Computed values

At the PET-OMat-S (machine-learned potential) level, CaO2 (I4/mmm) shows a mean atomic volume of 12.8 Å3/atom. At the optB88-vdW level, NiPS3 (C2/m) (+5.4% shear, axes [010] and [001]) shows a magnetization M of 0.00 μ_B/atom.